transition state 2 of the aqueous Si(OH)3-NHSi(OH)3 + H3PO4 reaction (Si-N cleavage, silicon nitride cluster model), 3 further explicit waters, etchant at 1 mol/L, associative path; at this point: H transfer; B3LYP-D4/C-PCM; interatomic distance r(Si-N) for the bond to the departing group: 1.951 Å; imaginary frequency (absolute value): 692 cm^-1
metathesis reaction MoH2Cl2 + AlH3 → MoH3Cl + AlH2Cl in the gas phase; collision theory for hard spheres 5 Å across (remark: not checked against measurements; no saddle was found, and the real rate may be far lower; the pair may be trapped as a complex); log10 k_∞ at 100 °C (upper limit, k_∞ in cm³ molecule⁻¹ s⁻¹): -9.4; log10 k_∞ at 200 °C (upper limit, k_∞ in cm³ molecule⁻¹ s⁻¹): -9.3; log10 k_∞ at 300 °C (upper limit, k_∞ in cm³ molecule⁻¹ s⁻¹): -9.3; log10 k_∞ at 400 °C (upper limit, k_∞ in cm³ molecule⁻¹ s⁻¹): -9.3
4H-carborundum in P6_3mc, complex formed by Si-site Mg and Si-site As, 4H polytype, charge 0, spin 1/2, on the quasi-cubic site of Si and the quasi-cubic site of Si, about C1 symmetry, nucleus: C with 4 Si at 1.88 to 1.90 Å, 2.87 Å from the atom with the most spin, the lower in isotropic coupling's size of 2 such; r2SCAN on HSE06 geometries (remark: in a test radical the isotropic part was over 25% off the all-electron value); isotropic ¹³C hyperfine coupling constant: 19.1 MHz; ¹³C anisotropic hyperfine parameter b (A∥ = a + 2b): 7.00 MHz
gas-phase reaction MoO2(acac)2 + SiH3NHSiH3 → MoO(N(SiH3)2)(acac)2(OH), second reactant: a molecular model of an imide bridge; surface modeled: silicon nitride; acac: acetylacetonate; ωB97X-D3(BJ); 298 K reaction entropy at 1 bar: -197.1 J/(mol K); ΔZPVE from reactants to products: 3.4 kJ mol⁻¹
hydroxylated wurtzite ZnO(0001) (5.6 bridging OH/nm²), C atom (in C4H13N2OSn; bonded to 3 H and N; one of 4 alike) of the adsorbed product of the step O-Sn(NMe2)3* + H2O → O-Sn(NMe2)2(OH)* + HNMe2 (earlier: Sn(NMe2)4 binds at O-H and loses NMe2 as HNMe2), coverage 0.92 per nm²; r2SCAN+rVV10 (remark: the slab has an unscreened polarization field; the product may have lower forms); shortest C–H bond length: 1.09 Å; longest C-H bond distance: 1.10 Å; bonded C–N distance: 1.45 Å; z − z(top heavy atom of the adsorbate-free surface): 3.8 Å
diamond-cubic Ge in Fd-3m, Sb on Ge's site next to a vacancy of Ge, at the measured lattice, charge -2, spin 1/2, about Cs symmetry; PBEsol on HSE06 geometries (remark: probably depends on the cell's size); total spin-up minus spin-down population of the Ge atoms: 0.99 electrons; total spin-up minus spin-down population of the Sb atoms: 0.01 electrons
Mo replacing Al at the coincidence interface of RuAl(110) with O-terminated α-quartz SiO2(0001), one solute atom per 1.26 nm², matched at 10:6 surface cells, rotated by 0°, SiO2 strained by 1.1% and -1%; r2SCAN (remark: not checked against measurements; an idealized interface, with no sites tried inside the SiO2; the partner has distorted; may not be fully relaxed; the host has moments that may be an artifact; the interface was relaxed in a higher electronic state; the conductor would break within itself first; the fracture surfaces are metastable; the bare oxygen-rich face may have a lower form); E_seg^FS, substitutional solute from bulk RuAl to the RuAl fracture surface (negative = bound): 0.51 eV
cubic diindium trioxide, complex formed by In-site Ti and O-site C, charge +1, C1 symmetry, local vibrational mode: the 2nd highest of 2; r2SCAN; mode kinetic energy fraction on the defect C: 0.49; modal KE fraction (O neighbour, 1.51 Å from defect C): 0.29; kinetic energy distribution (KED) fraction for one titanium atom 1.94 Å from the defect's carbon: 0.05; displacement angle θ relative to ⟨111⟩ (defect C): 21 degrees
amorphous In-Ga mixed oxide with a molar In-to-Ga ratio of 1:1, Ga atom (bonded to 4 O; 3.93 Å from the defect) at an O vacancy with one H 3.4 Å away (charge -1; as H on metal; the missing O was bonded to 3 In and 1 Ga; the metals nearest to the vacant site are In at 1.5 Å, In at 2.0 Å, Ga at 2.2 Å, In at 3.3 Å and Ga at 3.6 Å); r2SCAN (remark: not checked against measurements; a learned potential made the glass; metals trap two of the electrons, and in HSE06 such forms are almost never as stable as charge +1; without the cell's charged background, about 0.2 eV higher per unit of positive charge; with the core hole its sign may differ); initial-state Ga 1s core-level binding energy shift relative to the Ga average in the defect-free film: -0.17 eV; defect-induced initial-state shift in the Ga 1s binding energy of the same atom: -0.17 eV
low-cristobalite SiO2(101) (single-silanol coverage: 4.9 nm⁻²), band of the bend of OH bonded to Si (mixed with the Si-O stretch of OH bonded to Si; motion of the slab's own bonds; 5 modes per cell) at the reacting site after the step O-SiMe3* + Si2Cl6 → O-Si(SiCl3)Cl2* + SiMe3Cl (earlier: SiMe3(NMe2) binds at O-H and loses NMe2 as HNMe2; SiCl3 = trichlorosilyl), 1.6 nm² cell; PBEsol (remark: not checked against measurements; the product may have lower forms; rough, from few k-points); in-plane infrared intensity I_x + I_y per cell: 660 km/mol
second intermediate formed when the Si–O bond of the SiO2 cluster model SiF3–OSi(OH)3 is cleaved by acid hydrolysis with H3O⁺ in water, 2 further explicit waters, etchant at 1 mol/L, associative path; at this point: adduct; B3LYP-D4/C-PCM; interatomic distance r(Si-O) for the bond to the departing group: 1.692 Å
hexagonal Ti2AlN in P6_3/mmc, V_Ti–O complex, O next to 3 Al and 1 Ti, including the vacancy's formation, O taken from H2O with release of H2, removed Ti referred to the pure element; r2SCAN (remark: not checked against measurements); heat of solution without zero-point correction: 2.16 eV; E_sol (with ZPE): 1.95 eV
CuAu-I ordered InGaAs2 in P-4m2, Ga-site Tc, In and Ga in alternate (001) planes (the real alloy is mostly random), charge 0, atom: As with 1 Tc at 2.40 Å, 1 Ga at 2.50 Å and 2 In at 2.65 Å, 2.4 Å from the defect; PBEsol ΔSCF on r2SCAN geometries (remark: such values missed their lab check; one k-point can split like atoms by about 0.3 eV); E_B(As 3d) − E_B(As 3d, perfect crystal): -0.11 eV
net deposition reaction WBr5 (g) + 5⁄2 CH3CH2OH (g) -> W (s) + 5⁄2 CH3CHO (g) + 5 HBr (g); RPBE//rev-vdW-DF2 (remark: this method missed its lab check, putting depositions too far uphill); electronic reaction energy ΔE_r: 2.69 eV; Gibbs free energy of reaction at 200 °C and 1 bar partial pressure of each gas: -0.70 eV; Gibbs free energy of reaction at 300 °C and 1 bar partial pressure of each gas: -1.25 eV; Gibbs free energy of reaction at 400 °C and 1 bar partial pressure of each gas: -1.81 eV
aqueous [Y(C3H3O4)(H2O)7]²⁺, square antiprismatic, singlet, ligand bound by 1 carboxyl O, protonated at carboxyl O; ligand, in any protonation state: malonate; B3LYP-D4/C-PCM with no outer waters; bond length r(O-H) at the H bearing the most positive charge: 0.978 Å; ZPE correction: 622.0 kJ mol⁻¹; co-ordination number of the yttrium centre: 8
otherwise H-terminated diamond(001)-(2×1) surface, reaction B(CH3)3(g) → B(CH3)2* + CH3* (dissociative adsorption) at the two atoms of one dimer (bare C and bare C), 1.01 nm² cell; rev-vdW-DF2//r2SCAN+rVV10 (remark: r2SCAN+rVV10 missed its lab check on barriers); ΔE‡ (from the adsorbed state): 0.62 eV; TS energy vs. separated reactants: 0.28 eV; reverse reaction barrier: 2.40 eV; overall energy barrier (largest rise from any state to a later one): 0.62 eV